{"formula": "(2 1 0)-oriented D03-ordered Fe3Co surface", "xc": "DFT (r2SCAN)", "specific surface energy [J/m^2]": 2.8}
{"formula": "PbPo", "sg": "Fm-3m", "case": "(311) surface", "xc": "DFT (r2SCAN)", "specific surface energy [J/m^2]": 0.3}
{"formula": "Cu4GaAl3(SO4)8", "sg": "C2/m", "case": "(021) surface", "xc": "DFT (r2SCAN)", "specific surface energy [J/m^2]": 0.6}
{"formula": "(01-12)-oriented rhombohedral Li4Mg surface", "sg": "R-3m, #166", "xc": "DFT (r2SCAN)", "specific surface energy [J/m^2]": 0.6}
{"formula": "Dy2InGe2", "sg": "P4/mbm", "case": "(210) surface", "xc": "DFT (r2SCAN)", "specific surface energy [J/m^2]": 0.9}
{"formula": "(1 1 0)-oriented orthorhombic ScIrCu surface", "sg": "Imma, #74", "xc": "DFT (r2SCAN)", "specific surface energy [J/m^2]": 1.9}
{"formula": "(01-15)-oriented rhombohedral Sb8Se3 surface", "sg": "R-3m, #166", "xc": "DFT (r2SCAN)", "specific surface energy [J/m^2]": 0.3}
{"formula": "Sc5Rh2Ga4", "sg": "Pbam", "case": "(120) surface", "xc": "DFT (r2SCAN)", "specific surface energy [J/m^2]": 1.5}
{"formula": "(1 0 -1)-oriented monoclinic V3Si2O8 surface", "sg": "P21/c, #14", "xc": "r²SCAN+rVV10", "specific surface energy [J/m^2]": 1.3}
{"formula": "(20-21)-oriented hexagonal PdTl surface", "sg": "P63/mmc, #194", "xc": "DFT (r2SCAN)", "specific surface energy [J/m^2]": 0.8}
{"formula": "(01-14)-oriented trigonal Sc3AgGa2 surface", "sg": "P-3m1, #164", "xc": "DFT (r2SCAN)", "specific surface energy [J/m^2]": 1.3}
{"formula": "NaSmGeO4", "sg": "Pnma", "case": "(011) surface", "xc": "DFT (r2SCAN)", "specific surface energy [J/m^2]": 1.2}